Computed values

Compound, Space group, System, Theory, Frequency below which heat is carried (50%) [cm-1], Frequency below which heat is carried (90%) [cm-1]
tetragonal CdO (cadmium oxide), I4/mcm, at T = 300 K, r²SCAN, 36, 127
SrZnO2, P3121, at 300 K, r²SCAN, 75, 168
orthorhombic BaCuScSe3, Cmcm, at T = 300 K, r²SCAN, 46, 130
UB4O8, C2/c, at 600 K, r2SCAN+U, 83, 591
β-CuNa2O7P2, -, at T = 300 K, r²SCAN, 47, 219
triclinic Cl2NbSe2, P-1, at T = 300 K, r2SCAN+rVV10, 39, 77
Na3BeAlSi2O8, P21212, at 300 K, r²SCAN, 60, 248
triclinic AuCuF4, P-1, at T = 300 K, r²SCAN, 42, 169
MgZnMn2O6, R3, at 300 K, r2SCAN+U, 69, 213
tetragonal Ga2S4Te, I4/m, at T = 300 K, r2SCAN+rVV10, 48, 117
orthorhombic BaO5Y2Zn, Pnma, at T = 300 K, r²SCAN, 56, 209
cubic AgCr4FeSe8, F-43m, at T = 300 K, r²SCAN, 30, 108